DFT results

At the ωB97X-D3(BJ) level, gaseous InCl(PH3)⁻ (doublet, anion of: chloro(phosphine)indium) shows a zero-point energy of 0.722 eV, a lowest harmonic wavenumber of 88 cm-1 and a highest harmonic wavenumber of 2478 cm-1.

At the PBE0-D4//rev-vdW-DF2 level, the transfer of W₂(O₂CCF₃)₄ from the crystal to the gas phase (molecules joined by long bonds, space group P-1, 1 formula unit per primitive cell, hypothetical packing copied from the Mo analogue) (remark: the same calculation in rev-vdW-DF2 missed its lab check on differences between like compounds) shows a static sublimation energy (no vibrations) of 131.6 kJ/mol, a sublimation enthalpy at 298 K of 124.9 kJ/mol and a D4 dispersion part of the static sublimation energy of 129.1 kJ/mol.

According to binary-encounter-Bethe (BEB) theory on Hartree-Fock orbitals with an ωB97M-V threshold, gaseous ZrCl2(OH) (name: dichloro(hydroxo)zirconium) (remark: not checked against measurements; Hartree-Fock's electronic state may differ from DFT's) has a total electron-impact ionization cross section at 50 eV of 11.4 Å², a total electron-impact ionization cross section at 70 eV of 12.1 Å², a total electron-impact ionization cross section at 100 eV of 11.7 Å², a total electron-impact ionization cross section at 200 eV of 9.32 Å², a total electron-impact ionization cross section at 500 eV of 5.48 Å² and a total electron-impact ionization cross section at 1000 eV of 3.32 Å².

According to rev-vdW-DF2, the decomposition of adsorbed SiBrCl to adsorbed SiBr and adsorbed Cl on silicon-terminated TiSi(210) (indexed with b < c < a) (remark: this method missed its lab check) has an activation barrier from the adsorbed reactant of 0.15 eV.

According to r2SCAN on HSE06 geometries, a B–B defect pair (B_Si–B_Si) in 4H-SiC (P6₃mc) (4H polytype, charge -1, spin 1/2, on the hexagonal site of Si and the hexagonal site of Si, about C1 symmetry, nucleus: C with 1 B at 1.79 Å and 3 Si at 1.88 to 1.89 Å, 2.72 Å from the atom with the most spin) has a net spin on the atom (in its Voronoi cell) of 0.079 electrons.

According to transition-state theory on r2SCAN+rVV10, (dimethylamino)dimethyl(3,3,3-trifluoropropyl)silane adsorbed on clean (110) facet of Mo (10 Pa gas pressure, 1.12 nm² cell) has a log10 of the equilibrium fractional coverage by the intact molecule, ignoring reactions (250 °C) of -1.7.

According to ωB97M-V//ωB97X-D3(BJ), gaseous La(SH)2⁺ (cation of: bis(sulfanyl)lanthanum) has a ground-state spin multiplicity of 1.

At the ωB97X-D3(BJ) level, the post-reaction complex of the ligand exchange Zn(CH₃)₂ + BH₃ → ZnH(CH₃) + BH₂CH₃ in the gas phase (calculated as a singlet) shows an entropy at 298 K and 1 bar relative to the separated reactants of -130.0 J/(mol K), a Zn-B distance (additional bond between the two reactants) of 2.15 Å, a Zn-B Mayer bond order (additional bond between the two reactants) of 0.26, a Zn-H distance (additional bond between the two reactants) of 1.76 Å, a Zn-H Mayer bond order (additional bond between the two reactants) of 0.40 and a total Hirshfeld charge on the first reactant's atoms of 0.24 e.